Calculated properties

crystal, space group, case, functional, remark, surface energy [J/m2]
Li3LaTi2Nb2O12 (310), Pn-3, -, DFT-r2SCAN, perhaps lowered by a distortion, 1.30
Sc2TcNi (113), P4/mmm, -, DFT-r2SCAN, -, 1.76
Zn10Ni3O16 (111), C2/m, spin-restricted, r²SCAN+U, -, 1.18
Ti3BeB4C (010), Amm2, -, DFT-r2SCAN, -, 3.24